First-principles data

[DFT (LDA)] cubic Ti6Ga2O (space group No. 225): average volume per atom = 14.0 Å³ per atom